First-principles data

Pt$_2$SSe$_3$ in P2/m, freestanding sheet, 1-layer-thick film; PBE+D3(BJ); average nearest-neighbour interatomic distance: 2.458 Å; distance between the outermost atomic planes: 7.575 Å; unit-cell parameter a: 3.682 Å; lattice parameter b: 6.380 Å